First-principles data

CeNBr [P4/nmm]
functional: r2SCAN
volume per atom: 21.9 Å^3/atom

CuFeCrO4 [Imma]
functional: r²SCAN+U
volume per atom: 10.4 Å^3/atom

KHg3 [P63/mmc]
functional: r2SCAN
volume per atom: 29.9 Å^3/atom

CsKPd [P-62m]
functional: PBE
volume per atom: 41.3 Å^3/atom

PNH3F [P21/c]
functional: r²SCAN+D4
volume per atom: 11.0 Å^3/atom

YPaW2N6 [Imm2]
functional: r2SCAN
volume per atom: 12.0 Å^3/atom

Cu2HgS2 [C2], no spin
functional: r2SCAN
volume per atom: 19.7 Å^3/atom

Mn3O(OH)5 [P1]
functional: r²SCAN+U+rVV10
volume per atom: 8.6 Å^3/atom

I3Cl [P-1]
functional: r²SCAN+D4
volume per atom: 40.0 Å^3/atom

SrHfBiN [P4/nmm]
functional: HSE06
volume per atom: 26.1 Å^3/atom

PdSnBi [F-43m]
functional: r2SCAN
volume per atom: 24.7 Å^3/atom

Cs2NaCd3 [P63/mmc], spin polarisation off
functional: r2SCAN
volume per atom: 39.3 Å^3/atom